Simulation summary

At the LDA on r2SCAN+rVV10 geometries level, a polar o-phase (Pca21) Hf0.5Zr0.5O2 (011) film with 8 layers of metal ions and vacuum on both sides (polar axis c, Hf and Zr in alternate planes, with 3 HF taken up on each face per 37 Å² cell) (remark: not checked against measurements; includes the effect of the field from its faces' net charge; the bare film is only metastable) shows a reaction energy per HF taken up by the bare film (negative if exothermic) of -2.189 eV.

According to one-shot HSE06 on r2SCAN+rVV10 orbitals and geometries, an isolated slab with 6 metal-atom layers built from bulk antipolar Pbca ZrO2 in the (100) orientation (indexed on a 10.1 × 5.3 × 5.1 Å cell, with 1 HCl taken up on each face per 27 Å² cell) (remark: not checked against measurements; the bare film is only metastable) has a reaction energy per HCl taken up by the bare film (negative if exothermic) of -1.843 eV.